Al4TiO8 (C2/m) / r²SCAN / formation energy: -3.29 eV/atom
In3Rh2Ti2 (#166) / r²SCAN / shear modulus: 41.7 GPa / Young's modulus: 112 GPa / Poisson ratio: 0.35 / density: 8.40 g/cm³ / hydrostatic bulk modulus: 121 GPa / universal anisotropy index: 0.74
Bi3AmCe2 (#164) / r2SCAN+rVV10 / sizes of spin moments (with spin-orbit coupling, Ce): 0.89 μB / sizes of spin moments (with spin-orbit coupling, Am): 6.21 μB / net spin moment (with spin-orbit coupling): 8.10 μB per formula unit
nickel selenate (#15) / HSE06 / calculated least direct gap: 4.22 eV